Calculated properties

We ran HISS on C on Si's site next to P on Si's site in 4H-SiC (P63mc) (on the quasi-cubic site of Si and the quasi-cubic site of Si, net spin 0 μB at charge +1 and 1 μB at charge 0) (remark: one charge is never the lowest (negative U); from an extrapolated curve; such values missed their lab check) and found that its ΔE_rel at q = 0, initial geometry q = +1 is 1.39 eV and its Huang–Rhys factor in charge state 0, starting from the geometry of charge state +1 is 27.
When the reaction Si-H* + AlCl3 → Si-Cl* + AlHCl2 (ligand's swap with surface hydrogen) on Si(100)-(2×1), with one H on each dimer atom (1.18 nm² cell) is calculated with HSE06-D3(BJ)//r2SCAN+rVV10 (remark: not checked against measurements), the pre-reaction adsorption energy (negative = energetically favorable) is -0.92 eV, the overall reaction energy ΔE (isolated reactants → isolated products) is 0.51 eV, the reaction energy ΔEr before product desorption, referenced to the separated reactants is -0.49 eV and the ΔE_des (gaseous product) is 1.00 eV.
When the complex formed by substitutional F on the O site and substitutional B on the Mg site (F_O–B_Mg) in rock salt MgO (charge -1, spin 1/2, about Cs symmetry, nucleus: O with 5 Mg at 1.95 to 2.06 Å, 2.56 Å from the atom with the most spin, mean of 2 alike) is calculated with hybrid DFT (HSE06), the site-projected net spin of p character (PAW sphere) is 0.013 electrons.
When substitutional Be on the In site (Be_In) in InSb-I (Δμi = 0 for all elements, relative to the elemental phases) is calculated with hybrid DFT (HSE06) (remark: an unsure finite-size correction; not checked against measurements), the formation energy with the Fermi level at midgap is 0.87 eV, the stable charge state q at midgap EF is -1 e and the E_form at the VBM (q = -1) is 1.05 eV.
When the complex formed by substitutional Hf on the Ga site and substitutional Ca on the Ga site (Hf_Ga–Ca_Ga) in β-Ga₂O₃ (charge +1, spin 1/2, on the Ga site with 6 O at a mean 2.00 Å and the Ga site with 6 O at a mean 2.00 Å, about C1 symmetry, nucleus: Ca with 6 O at 2.15 to 2.31 Å, part of the defect, 2.29 Å from the atom with the most spin) is calculated with PBEsol on HSE06 geometries, the ⁴³Ca nuclear quadrupole coupling constant is -2.91 MHz and the Voronoi atomic spin population ρ is -0.002 electrons.
We ran PBE0-D3(BJ)/SMD//B3LYP-D4 on the aqueous cleavage of the Si-Si bond of SiH(OSiH3)(SiH3)-SiH3 (a cluster model of silicon's native oxide) by NH2O⁻ (3 further explicit waters, etchant at 1 mol/L, associative path) (remark: this method missed its lab check) and found that its Gibbs energy of activation for TS1 measured from the separated reactants (Si-O formation and H transfer, 25 °C) is 17.4 kJ/mol, its relative Gibbs energy of intermediate 1 (adduct, 25 °C, separated reactants = 0) is -14.3 kJ/mol, its Gibbs free energy of TS2 (Si–Si bond cleavage) relative to the separated reactants at 25 °C is 35.7 kJ/mol, its Gibbs free energy of the second intermediate (bond cleaved, new group on the central atom) relative to the separated reactants at 25 °C is 19.2 kJ/mol, its Gibbs free energy of TS3 (H transfer) relative to the separated reactants at 25 °C is 43.3 kJ/mol and its Gibbs free energy of the product complex relative to the separated reactants at 25 °C is -81.8 kJ/mol.
We ran RPBE on r2SCAN geometries on Ir on Nb's site in amorphous NbN (mean over sites) (remark: not checked against measurements; a learned potential made the glass; some hops end in hardly any well; some hops don't start from their lowest state; sites were chosen for an easy hop of the host's atom) and found that its vacancy-mechanism activation energy referenced to Nb self-diffusion, ΔEm − Eb with Eb positive for attraction is 0.39 eV.
When CF₂ on Ge(111) terminated by one H atom per surface Ge atom (molecular adsorbate, areal density 0.80 nm⁻²) is calculated with RPBE-D3//r2SCAN+rVV10 (remark: not checked against measurements; at best metastable, as a reacted form is lower in r2SCAN+rVV10), the ΔE_ads (negative means binding) is -0.25 eV.
When an In atom (bonded to 5 O; 2.89 Å from the defect) at interstitial H (charge -1; as H on metal; nearest metals In at 1.8 Å, In at 1.9 Å, In at 2.9 Å, In at 3.0 Å and Ga at 3.7 Å) in amorphous In-Ga oxide (In:Ga = 2:1) is calculated with LAK on r2SCAN geometries (remark: such values missed their lab check, which had only other elements; a learned potential made the glass; usually not the lowest form at this charge; the sign means little, as η is near 1), the quadrupole coupling constant C_Q of ¹¹⁵In is -332 MHz.
We ran r2SCAN+rVV10 on a surface N atom (bonded to 5 Ti, and to C of the adsorbate; level with the adsorbate-free surface's top heavy atom) beside intact adsorbed COS on clean TiN(100) (surface concentration Γ = 0.86 nm⁻²) and found that its length of the shortest nitrogen–titanium bond is 2.20 angstrom, its max. N-Ti bond distance is 2.28 angstrom and its N–C bond length to the adsorbate is 1.39 angstrom.
We ran a mean-field microkinetic model on rev-vdW-DF2 (worse than guessing on published processes) on IrSi deposition on the Si-terminated (011) face of IrSi (indexed with b < a < c) by thermal ALD with successive exposures to IrCl₃ and SiH₂Cl₂ (doses: 10 Pa for 2 s then 100 Pa for 10 s, with 5 s purges) (remark: this model missed its lab check; growth from the precursor alone may be false; some by-products' volatility is assumed; saturation is unsure, as dense layers rebuild the surface; by-products leave only because the model's crowding weakens their binding; unlimited, CVD-like growth from an endless supply of gas, off the film's composition; growth may be false, as a reactant would probably just condense) and found that its net growth per cycle (GPC) of Si at 200 °C is 0.00 atoms/nm².
We ran DFT-PBEsol on diffusion of the pair of substitutional Mo and a vacancy on Al sites along the (112)[1-10] symmetric tilt grain boundary in θ-CuAl2 (remark: not checked against measurements; the defect's lowest form includes an antisite, and might come apart; a path might leave an antisite behind; a lower path may exist) and found that its Em along [11̄0] is 2.08 eV, its Em along [111̄] is 2.08 eV, its minimum migration barrier over directions, relative to the bulk value is 0.77 eV and its migration barrier in the easiest direction minus the bulk's, plus the segregation energy is -0.47 eV.
When SiH₂Cl₂ on CO-covered, Si-terminated Mo₃Si(110) (CO coverage 3.0 nm⁻²) (1.35 nm² of surface per periodic cell) is calculated with rev-vdW-DF2 (remark: an adsorbed state may be short-lived; it may split as it lands), the d(Si_ads–Mo_surf), shortest is 2.60 angstrom, the nearest-neighbor distance from adsorbate Si to surface Si is 2.74 angstrom, the d(H_ads–Mo_surf), shortest is 1.82 angstrom, the chlorine–silicon bond length in the adsorbate is 2.10 angstrom and the silicon–hydrogen bond length in the adsorbate is 1.69 angstrom.
When a pair of substitutional silicon (replacing molybdenum) and interstitial hydrogen atoms in Mo (Im3̄m, #229) (supercell with 108 lattice sites) is calculated with RPBE on rescaled r2SCAN geometries (remark: not checked against measurements), the binding energy Eb in the most energetically favorable arrangement identified (positive values indicate attraction) is 0.039 eV.
We ran harmonic transition-state theory on rev-vdW-DF2 on (CH₃)₃CNH₂* → CH₃C(CH₂)(CH₃)NH₂* + H* on Ru(0001) with 1.3 1,5-cyclooctadiene molecules per nm² preadsorbed (1.59 nm² cell, cod: 1,5-cyclooctadiene) (remark: this method missed its lab check on clean surfaces' barriers; any barrier to entering the layer is left out; may be too fast, as any rise to the separated fragments isn't counted) and found that its log10(reaction probability per collision from the gas) at 300 °C, site blocking by the layer ignored is -0.1.
When the reaction CH3* + H* → CH4(g) (recombinative desorption) at two bonded surface atoms (Ga-CH3 and As-H) on +3.0% in-plane-strained GaAs(110) with no spectator adsorbates (cell cross-section 1.44 nm² parallel to the surface) is calculated with transition-state theory on r2SCAN+rVV10 (remark: this method missed its lab check on barriers; a higher saddle may lie on the way), the log10 k (k in s⁻¹) at 400 °C is 1.5, the log10 k (k in s⁻¹) at 550 °C is 3.6 and the log10 k (k in s⁻¹) at 700 °C is 5.1.